{"formula": "wurtzite AlN", "sg": "P63mc", "case": "interstitial B, charge +3, no free-carrier scattering, 1e20 defects/cm³, averaged over directions", "xc": "r²SCAN + T-matrix and Boltzmann transport", "remark": "this method missed its lab check on dopants that give free carriers; the defect's scattering is probably a little low", "lattice thermal conductivity κL at 300 K with the defect modeled as a massless force-constant perturbation [W/(m K)]": 139}
{"formula": "GaInZnO4", "sg": "R3m", "case": "substitutional W impurity at the Zn site, ordered host, 1×10²⁰ defects per cm³ in charge state +4, excluding free-carrier scattering", "xc": "HSE06 (partly with r²SCAN force constants) + T-matrix and Boltzmann transport", "remark": "the same calculation in r2SCAN missed its lab check on dopants that give free carriers; the defect's scattering is probably a little low; the real, disordered material conducts heat much less well", "300 K lattice thermal conductivity k⊥c [W/(m K)]": 16.6, "c-axis lattice thermal conductivity κL at 300 K [W/(m K)]": 13.1}
{"formula": "β-SiC", "case": "substitutional Be impurity at the C site, 1×10²⁰ cm⁻³ defects in the +4 charge state, Be displaced on relaxation into an interstitial–vacancy-like pair, without phonon–carrier scattering", "xc": "PBEsol (partly with r²SCAN force constants) + T-matrix and Boltzmann transport", "remark": "the same calculation in r2SCAN missed its lab check on dopants that give free carriers; the defect's scattering is probably a little low; may not be converged in the phonon mesh; from a small supercell, whose images affect the defect strongly", "300 K lattice thermal conductivity with phonon MFPs boundary-limited to 20 nm [W/(m K)]": 26.6, "300 K lattice thermal conductivity with phonon MFPs boundary-limited to 100 nm [W/(m K)]": 53.7, "300 K lattice thermal conductivity with phonon MFPs boundary-limited to 1000 nm [W/(m K)]": 93.1}
{"formula": "periclase (MgO)", "case": "substitutional N impurity at the O site, charge state -1, free-carrier scattering neglected, defect concentration 1 × 10²⁰ cm⁻³", "xc": "r²SCAN + T-matrix and Boltzmann transport", "remark": "this method missed its lab check on dopants that give free carriers; the defect's scattering is probably a little low", "κ_lat at 300 K with the defect modeled as a pure force-constant perturbation [W/(m K)]": 51.1}
{"formula": "cubic diamond (C)", "case": "W at a substitutional site, q = +1, S = 1/2, no scattering by free electrons or holes", "xc": "r²SCAN + T-matrix and Boltzmann transport", "remark": "this method missed its lab check on dopants that give free carriers; leaves out scattering by the defect's spin or reorientation; rough, as its electronic state depends on the k-points; the force constants are rough", "kL (300 K, defect conc. 1e17 cm⁻³) [W/(m K)]": 2300, "κL at 300 K with 1 × 10¹⁸ defects/cm³ [W/(m K)]": 2040, "lattice thermal conductivity at 300 K for a defect concentration of 1 × 10¹⁹ cm⁻³ [W/(m K)]": 1180, "lattice contribution to the thermal conductivity at 300 K with 1 × 10²⁰ defects per cm³ [W/(m K)]": 315}
{"formula": "cubic GaAs", "case": "Ni at an interstitial site, with 1 × 10²⁰ cm⁻³ of charge-neutral defects", "xc": "PBEsol (partly with r²SCAN force constants) + T-matrix and Boltzmann transport", "remark": "the same calculation in r2SCAN missed its lab check; rough, as an atom is too loosely held to be harmonic", "300 K lattice thermal conductivity with phonon MFPs boundary-limited to 20 nm [W/(m K)]": 4.77, "300 K lattice thermal conductivity with phonon MFPs boundary-limited to 100 nm [W/(m K)]": 8.82, "300 K lattice thermal conductivity with phonon MFPs boundary-limited to 1000 nm [W/(m K)]": 15.1}
{"formula": "zinc-blende BP", "case": "C at an interstitial site, q = +1, S = 1/2, no scattering by free electrons or holes", "xc": "r²SCAN + T-matrix and Boltzmann transport", "remark": "this method missed its lab check on dopants that give free carriers; leaves out scattering by the defect's spin or reorientation", "kL (300 K, defect conc. 1e17 cm⁻³) [W/(m K)]": 471, "κL at 300 K with 1 × 10¹⁸ defects/cm³ [W/(m K)]": 457, "lattice thermal conductivity at 300 K for a defect concentration of 1 × 10¹⁹ cm⁻³ [W/(m K)]": 372, "lattice contribution to the thermal conductivity at 300 K with 1 × 10²⁰ defects per cm³ [W/(m K)]": 196, "300 K lattice thermal conductivity at a defect density of 1E21 cm-3 [W/(m K)]": 74.6}
{"formula": "zinc-blende BN", "case": "substitutional Sb impurity at the B site, net charge +1, 1 unpaired e⁻, 1E20 defects/cc, free-carrier scattering omitted", "xc": "r²SCAN + T-matrix and Boltzmann transport", "remark": "this method missed its lab check on dopants that give free carriers; the defect's scattering is probably a little low; leaves out scattering by the defect's spin or reorientation", "κ_lat at 300 K with the defect modeled as a pure force-constant perturbation [W/(m K)]": 365}
{"formula": "monoclinic HfO2", "sg": "P21/c", "case": "spherical average", "xc": "HSE06 (partly with r²SCAN force constants) + Boltzmann transport (3- and 4-phonon scattering)", "remark": "not checked against measurements; the host's anharmonic force constants fit less well than usual", "phonon thermal conductivity of the isotopically pure crystal at 300 K [W/(m K)]": 13.1}
{"formula": "monoclinic Ga2O3", "case": "substitutional Au impurity at the Ga site, octahedral Ga site, +2 charge state, free-carrier scattering neglected, defect concentration 1×10²⁰ cm⁻³, directionally averaged", "xc": "r²SCAN + T-matrix and Boltzmann transport", "remark": "this method missed its lab check on dopants that give free carriers; the defect's scattering is probably a little low", "κ_lat at 300 K with the defect modeled as a pure force-constant perturbation [W/(m K)]": 16.9}
{"formula": "cubic BAs", "sg": "F-43m", "case": "interstitial N, charge +1, no free-carrier scattering, 1e20 defects/cm³", "xc": "PBEsol (partly with r²SCAN force constants) + T-matrix and Boltzmann transport", "remark": "the same calculation in r2SCAN missed its lab check on dopants that give free carriers; from a small supercell, whose images affect the defect strongly; rough, as an atom is too loosely held to be harmonic; rough, as its distortion may be an artifact of one k-point", "300 K lattice thermal conductivity with phonon MFPs boundary-limited to 20 nm [W/(m K)]": 17.9, "300 K lattice thermal conductivity with phonon MFPs boundary-limited to 100 nm [W/(m K)]": 44.8, "300 K lattice thermal conductivity with phonon MFPs boundary-limited to 1000 nm [W/(m K)]": 79.3}
{"formula": "β-Si3N4", "sg": "P63/m", "case": "Mn on Si's site, charge -2, 5 unpaired electrons, no free-carrier scattering, 1e20 defects/cm³, averaged over directions", "xc": "r²SCAN + T-matrix and Boltzmann transport", "remark": "this method missed its lab check on dopants that give free carriers; the defect's scattering is probably a little low; leaves out scattering by the defect's spin or reorientation; may not be converged in the phonon mesh; this method makes the pure crystal's conductivity far too high", "κ_lat at 300 K with the defect modeled as a pure force-constant perturbation [W/(m K)]": 87.9}